Computed values

- Mg4TeSe3(11-20) surface [R3m], thickness t = 10.8 Å: HSE06 ionization potential (IP) 6.24 eV